Simulation summary

1. HfSnO4 in Cmmm: GGA-PBE mean electronic relative permittivity 4.464
2. ordered Mg0.5Zn0.5Te in P3m1, No. 156, (0001) plane strained biaxially by -0.8%: GGA-PBEsol (remark: doubtful) mean electronic relative permittivity 7.214
3. CuAu-ordered GaP0.5As0.5 in P-4m2, No. 115, (001) plane strained biaxially by -0.5%: GGA-PBE (remark: doubtful) mean electronic relative permittivity 12.70
4. alpha-mercury diiodide in P4_2/nmc, No. 137: PBE+D3(BJ) (remark: doubtful) mean electronic relative permittivity 6.349, long-wavelength refractive index (mean over directions) 2.520; vs measured: refractive index = 2.7 (at 589 nm, higher of two listed values)